Computed values

an O vacancy with 2 N in place of 2 O beside it near the interface of amorphous SiO2 on amorphous InGaZnO4 (model 2), 2.3 Å into the amorphous InGaZnO4 from interface 1 | HISS (remark: one site in one model; one charge is only metastable; the glass itself may hold the carrier; a nearby site is lower; a lower state of another sort isn't counted; includes a wider rearrangement of the stack; an unsure charge correction; its depth differs with its charge; the same calculation in HSE06 missed its lab check) | ε(+4/+3) − E_VBM, a-InGaZnO4: 4.15 eV
N substituting for O near the a-Al2O3/a-InGaZnO4 interface, 2.5 Å from interface 1 on the amorphous InGaZnO4 side | TASK (remark: one site in one model; a metastable level in HSE06; the glass itself may hold the carrier; the same calculation in HSE06 missed its lab check) | ε(0/-1) − E_VBM, a-InGaZnO4: 0.75 eV